{"formula": "indium(III) sulfide (In2S3)", "sg": "P61", "xc": "derived from HSE06, and from the study of doping limits (r²SCAN, against HSE06's band edges)", "Fermi energy range ΔEF between the two doping limits [eV]": 1.90}
{"formula": "Ba16Cu32O31S", "sg": "Imm2", "case": "(100) surface", "xc": "r²SCAN", "surface energy σ [J m-2]": 0.7}